First-principles data

1. gaseous P(SiMe3)Cl2, name: dichloro(trimethylsilyl)phosphine: ωB97X-D3(BJ) charge on the P atom from Hirshfeld population analysis (HPA) 0.08 e, Hirshfeld charge on the trimethylsilyl ligand 0.10 e, Hirshfeld charge q(Cl) per atom -0.09 e
2. LiF(100), ligand transfer F* + Hhfac → hfac* + HF, which hands hfac to a top Li atom (originally bonded to 5 F), 1.18 nm² cell: HSE06-D3(BJ)//r2SCAN+rVV10 (remark: r2SCAN+rVV10 missed its lab check on barriers; a lower path may exist; no saddle was found; the barrier may be largely the molecule's release from another site; the product has a lower form) E$_a$ from the adsorbed state 1.75 eV
3. rutile (TiO$_2$)_16 cell with Zn occupying 1 of the Ti sites and 1 of the interstitial sites, most stable configuration found, cell and ions fully relaxed, Cm symmetry, ideal rutile axes (a ≤ b): DFT-LDA (remark: not checked against measurements; the rutile cell can't hold a distortion that may lower it) lattice constant a 4.557 Å, b-axis lattice constant 4.653 Å, c-axis lattice constant 2.920 Å, V$_{cell}$/Z 30.96 Å^3, maximum deviation from 90° of the angles between lattice vectors 0.4 °
4. Si$_3$N$_4$/Al$_{0.25}$Ga$_{0.75}$N stack with interfaces on the polar Al$_{0.25}$Ga$_{0.75}$N faces, N atom (bonded to 1 Si at 1.78 Å, 1 Al at 1.92 Å and 2 Ga at 1.99 to 2.07 Å; 0.0 Å from the defect's centre; 0.6 Å into the Al0.25Ga0.75N from the interface at the N face (000-1) of Al0.25Ga0.75N) at an N dangling bond (backed by two Ga and one Al) (charge +1; 0.6 Å into the Al0.25Ga0.75N from the interface at the N face (000-1) of Al0.25Ga0.75N) in a stack: r2SCAN ΔSCF on HSE06 geometries (remark: atoms' shifts narrowly missed their lab check; one small model of the interface; the defect has rebonded away from its first site) ΔBE (N 1s, same atom, with defect minus without) 0.17 eV